First-principles data

We ran PBE+U on FeZn2As2O8 [P2_1/c] and found that its total magnetic moment per atom is 0.00 μB per atom.